DFT results

C2HfN2Ti2Zr (space group C2/m); r²SCAN; N(E) within ~0.4 eV of E_F 0.318 states/eV per atom
AuMn3N (space group P-4m2), -3% biaxial strain parallel to (110); r²SCAN; N(E) within ~0.4 eV of E_F 0.429 states/eV per atom; largest atomic spin magnetic moment 3.761 μB; energy difference ΔE with respect to the unstrained lattice 20.02 meV atom⁻¹; direction-averaged in-plane stress σ_ip (positive for tension) -8.260 GPa
C2LaRu (space group P4_1); GGA-PBEsol; N(E) within ~0.4 eV of E_F 0.530 states/eV per atom; E − E(Cmcm) 47.49 meV atom⁻¹
S8Sn2TiV (space group P-3m1), -1.2% biaxial strain parallel to (0001); LDA; N(E) within ~0.4 eV of E_F 0.315 states/eV per atom; DOS spin polarization near E_F 53.29 %; largest atomic spin magnetic moment 1.062 μB
Ge2NiP3 (space group Cm); LDA; N(E) within ~0.4 eV of E_F 0.267 states/eV per atom
BiNi9O3Sb2 (space group P-3m1); BEEF-vdW; N(E) within ~0.4 eV of E_F 0.730 states/eV per atom
BGaTa4 (space group P4/mcc); LDA; N(E) within ~0.4 eV of E_F 0.479 states/eV per atom
Nb3Mo13 (space group Amm2), at 20 GPa; GAM; N(E) within ~0.4 eV of E_F 0.521 states/eV per atom
AgCu2MnSe4 (space group P1); r²SCAN; N(E) within ~0.4 eV of E_F 0.666 states/eV per atom; DOS spin polarization near E_F 28.41 %; largest atomic spin magnetic moment 3.817 μB; E − E(I-42m ordering) 7.319 meV atom⁻¹
Sc4SiPS2 (space group Fmmm); r²SCAN; N(E) within ~0.4 eV of E_F 0.256 states/eV per atom
Al9Cr2 (space group P2_1/c); r²SCAN; N(E) within ~0.4 eV of E_F 0.372 states/eV per atom; DOS spin polarization near E_F -53.34 %; largest atomic spin magnetic moment 1.669 μB
GdMg2Pt9 (space group R-3m); PBEsol+SOC; N(E) within ~0.4 eV of E_F 0.677 states/eV per atom; largest atomic spin magnetic moment 6.716 μB; largest absolute orbital contribution to an atom's magnetic moment 0.092 μB